crystal	symmetry	theory	result	lab value
GdI2	R3m, No. 160	r2SCAN+rVV10	electron density of states mass 21 m_e; effective density of conduction states at 300 K 2.5e+21 per cm³; distance to the next conduction band of its spin 0.01 eV; distance to the conduction bottom of the other spin 0.35 eV; hole mass 0.61 m_e; hole density of states mass 0.38 m_e	-
Ta4NbRu	Cmmm, No. 65	r2SCAN	states at the Fermi level 0.66 per eV per atom	-
Li3PmTb2Se6	C2/m	r2SCAN	distance to the next valence band 0.08 eV	-
CoRhSn4	C2/c, No. 15	r2SCAN	nearest neighbours (Co–Sn) 2.53 Å; nearest neighbours (Rh–Sn) 2.64 Å	-
La2Y3Au2	C2/m, No. 12	r2SCAN	mean Bader charge (La) 0.68 e; mean Bader charge (Y) 1.09 e; mean Bader charge (Au) -2.31 e	-
InCl3	C2/m, No. 12	r2SCAN+rVV10 shifted to the HSE06 gap	refractive index at 589 nm (nearly perpendicular to the ab plane) 1.84; refractive index at 589 nm (at 3° from a) 1.87; refractive index at 589 nm (along b) 1.87	-
Nb4MnRh5	P4/mmm, No. 123	r2SCAN	formation energy -0.45 eV per atom	-
BiAsO4	Pmn21, No. 31	r2SCAN	energy above hull 37 meV/atom; cohesive energy 4.14 eV/atom; density 6.60 g/cm³; formation energy with spin-orbit coupling -1.302 eV/atom	BiAsO4 (phase not stated): density = 7.14 g/cm³, formation enthalpy = -795.21 kJ/mol (298.15 K)
Ni2AlSi	P63/mmc, No. 194	r2SCAN	quadrupole coupling size (Al) 1.76 MHz; highest NQR line (Al) 0.527 MHz; field gradient Vzz (Si) 7.01 ×10²¹ V/m²; field gradient's asymmetry (Si) 0.00	-
GeI3Br4	Amm2	r2SCAN+rVV10	field gradient Vzz (Ge) -0.54 ×10²¹ V/m²; field gradient's asymmetry (Ge) 0.78; quadrupole coupling size (Ge) 2.57 MHz; highest NQR line (Ge) 0.407 MHz	-
Ba2CaBiO6	Fm-3m, No. 225	r2SCAN	electrons per atom (filled shells, Ba 5p) 5.9; band centre from the Fermi level (filled shells, Ba 5p) -10.80 eV; electrons per atom (filled shells, Bi 6s) 0.9; band centre from the Fermi level (filled shells, Bi 6s) -7.92 eV; electrons per atom (filled shells, Bi 6p) 1.0; band centre from the Fermi level (filled shells, Bi 6p) -3.37 eV	-
Rb2PdAuO4	Amm2	r2SCAN	sizes of spin moments (with spin-orbit coupling, Pd) 0.33 μB; net spin moment (with spin-orbit coupling) 0.99 μB per formula unit	-
RbAmI6	P-1	r2SCAN+rVV10 shifted to the HSE06 gap	calculated onset above band gap 0.13 eV; onset of direct absorption at 10 per μm 1.33 eV; direct absorption at 589 nm 3.7 per μm; efficiency of an ideal solar cell 0.5 μm thick by direct absorption 28.4 %	-
BiS	Pnma	r2SCAN+rVV10	mean Bader charge (Bi) 0.93 e; mean Bader charge (S) -0.93 e	-
Cu3Te2S	Cmcm, No. 63	r2SCAN	calculated band gap 0.00 eV	-
Ni(NO3)2·4H2O	P-1, No. 2	r2SCAN+U+rVV10	electron density of states mass 6.9 m_e; effective density of conduction states at 300 K 4.5e+20 per cm³; distance to the next conduction band of its spin 0.06 eV; distance to the conduction bottom of the other spin 0.00 eV; hole mass 4.6 m_e; hole density of states mass 3.9 m_e	-